Calculated properties

Q: What does PET-OMAD-S (machine-learned potential) give for GaIn3N2As2 (space group Amm2)?
A: The volume is 20 A^3/atom.

Task: estimate the r²SCAN-L result for the Nb-Rh-Cu compound NbRhCu4 (space group F-43m).
Answer: volume 13 A^3/atom